Calculated properties

Q: What does SevenNet-l3i5 (machine-learned potential) give for Ta₅WMn₄ (P4/mmm)?
A: The E_form is -0.18 eV/atom.

Task: estimate the mBEEF result for Ti₃Nb₃Ge₂Si (P6̄2m).
Answer: E_form -0.62 eV/atom

Task: estimate the DFT-PBEsol result for Rh₇Cd (Fm3̄m).
Answer: E_form 0.06 eV/atom

Q: What does DFT-HSE06 give for ScMnFe₂C (P4/mmm) (remark: doubtful: it includes the strain energy of another functional's geometry)?
A: The E_form is 0.19 eV/atom.

Q: What does r2SCAN+SOC give for GaBi₄Se₇ (P3̄m1) (remark: doubtful: it includes the strain energy of another functional's geometry)?
A: The E_form is -0.30 eV/atom.

Q: What does MACE-MPA-0 (machine-learned potential) give for KCd4Bi3 (P4/mmm)?
A: The E_form is -0.12 eV/atom.

Task: estimate the DFT-HSE06 result for FeZn6 (Fm-3m) (spins ferromagnetic) (remark: doubtful: it includes the strain energy of another functional's geometry).
Answer: E_form 0.09 eV/atom

Q: What does DFT-HSE06 give for InGeSb (Cm)?
A: The E_form is 0.14 eV/atom.